First-principles data

crystal & space group & functional & result \\
\hline
La$_2$Zn$_5$Al & Cmcm, no. 63 & DFT-r2SCAN & worst-axis ρ$_{0λ}$ 26.9 ×10⁻¹⁶ Ω m² \\
CaY$_2$Sc & R3m, no. 160 & DFT-r2SCAN & worst-axis ρ$_{0λ}$ 39.5 ×10⁻¹⁶ Ω m²; current spin polarisation P -25 % \\
LaIrPdGe$_2$ & P4/nmm, no. 129 & DFT-r2SCAN & worst-axis ρ$_{0λ}$ 32.9 ×10⁻¹⁶ Ω m² \\
Ti4SnTe8 & R-3m & r²SCAN+rVV10 & worst-axis ρ$_{0λ}$ 218 ×10⁻¹⁶ Ω m²; current spin polarisation P 27 % \\
Zr$_2$Rh & Cmcm, no. 63 & DFT-r2SCAN & worst-axis ρ$_{0λ}$ 28.5 ×10⁻¹⁶ Ω m²; current spin polarisation P -2 % \\
BaAgSi & Immm, no. 71 & DFT-r2SCAN & worst-axis ρ$_{0λ}$ 76.5 ×10⁻¹⁶ Ω m² \\
TiPd2Cu & Pmmn & DFT-r2SCAN & worst-axis ρ$_{0λ}$ 20.6 ×10⁻¹⁶ Ω m² \\
Ti$_2$Nb$_6$Ru & C2/m, no. 12 & DFT-r2SCAN & worst-axis ρ$_{0λ}$ 12.0 ×10⁻¹⁶ Ω m² \\
AgSn$_4$Se$_8$ & R$\bar{3}$m, no. 166 & r²SCAN+rVV10 & worst-axis ρ$_{0λ}$ 73.3 ×10⁻¹⁶ Ω m² \\
RhCu$_5$Au$_4$ & P4/mmm, no. 123 & DFT-r2SCAN & worst-axis ρ$_{0λ}$ 19.7 ×10⁻¹⁶ Ω m² \\
LaInBi$_2$ & P4/mmm, no. 123 & r²SCAN+rVV10 & worst-axis ρ$_{0λ}$ 24.0 ×10⁻¹⁶ Ω m² \\
CrCoH & Pmma, no. 51 & DFT-r2SCAN & worst-axis ρ$_{0λ}$ 26.5 ×10⁻¹⁶ Ω m² \\
TaBe & Cmcm, no. 63 & DFT-r2SCAN & worst-axis ρ$_{0λ}$ 11.6 ×10⁻¹⁶ Ω m² \\
EuMoF$_6$ & R$\bar{3}$, no. 148 & r²SCAN+U & worst-axis ρ$_{0λ}$ 256 ×10⁻¹⁶ Ω m²; current spin polarisation P 100 % \\
LaYInSn & Amm2, no. 38 & DFT-r2SCAN & worst-axis ρ$_{0λ}$ 52.6 ×10⁻¹⁶ Ω m²; current spin polarisation P 35 % \\
CuTa$_2$S$_6$ & C2/m, no. 12 & r²SCAN+rVV10 & worst-axis ρ$_{0λ}$ 177 ×10⁻¹⁶ Ω m² \\
Zr$_2$Mo$_4$In$_3$C$_3$ & C2/c, no. 15 & DFT-r2SCAN & worst-axis ρ$_{0λ}$ 44.0 ×10⁻¹⁶ Ω m² \\
Ca$_3$IrSn$_3$ & C2/m, no. 12 & DFT-r2SCAN & worst-axis ρ$_{0λ}$ 84.4 ×10⁻¹⁶ Ω m² \\
Sc$_4$C$_2$F & R$\bar{3}$m, no. 166 & DFT-r2SCAN & worst-axis ρ$_{0λ}$ 130 ×10⁻¹⁶ Ω m² \\
ScPd7Si2 & I4/mmm & DFT-r2SCAN & worst-axis ρ$_{0λ}$ 21.7 ×10⁻¹⁶ Ω m² \\
Cu2AgAu6 & C2/m & DFT-r2SCAN & worst-axis ρ$_{0λ}$ 11.5 ×10⁻¹⁶ Ω m² \\
WCrRhIr & Pmmm, no. 47 & DFT-r2SCAN & worst-axis ρ$_{0λ}$ 13.9 ×10⁻¹⁶ Ω m² \\
BaLa$_2$Co$_3$O$_9$ & P$\bar{3}$, no. 147 & r²SCAN+U & worst-axis ρ$_{0λ}$ 60.3 ×10⁻¹⁶ Ω m²; current spin polarisation P 100 % \\
Hf$_2$CoPdCu$_2$Al$_2$ & P$\bar{4}$m2, no. 115 & DFT-r2SCAN & worst-axis ρ$_{0λ}$ 30.0 ×10⁻¹⁶ Ω m² \\
HfZrPd$_2$Cu$_2$In$_2$ & P$\bar{4}$m2, no. 115 & DFT-r2SCAN & worst-axis ρ$_{0λ}$ 17.7 ×10⁻¹⁶ Ω m² \\
Mg$_3$RhPd$_2$Ga$_3$ & P$\bar{6}$2m, no. 189 & DFT-r2SCAN & worst-axis ρ$_{0λ}$ 14.4 ×10⁻¹⁶ Ω m² \\
Hf$_6$C$_4$As & Cmcm, no. 63 & DFT-r2SCAN & worst-axis ρ$_{0λ}$ 99.3 ×10⁻¹⁶ Ω m² \\
Hf2ZrPd3 & Cmmm & DFT-r2SCAN & worst-axis ρ$_{0λ}$ 15.6 ×10⁻¹⁶ Ω m² \\
Ca3MgAg2 & P4/mmm & DFT-r2SCAN & worst-axis ρ$_{0λ}$ 12.1 ×10⁻¹⁶ Ω m² \\
BaIn & Cmmm, no. 65 & DFT-r2SCAN & worst-axis ρ$_{0λ}$ 55.5 ×10⁻¹⁶ Ω m² \\
HfZr$_3$N & Cm, no. 8 & DFT-r2SCAN & worst-axis ρ$_{0λ}$ 82.9 ×10⁻¹⁶ Ω m² \\
HfTa$_4$Nb & P$\bar{3}$m1, no. 164 & DFT-r2SCAN & worst-axis ρ$_{0λ}$ 6.68 ×10⁻¹⁶ Ω m² \\